Computed values

[WC] Sn3Si2CGe4 [C2, No. 5] (remark: doubtful: it includes the strain energy of another functional's geometry): mixing enthalpy with respect to I-4 Si5CGe4 and I-4 Sn5CGe4 = 5.205 meV atom⁻¹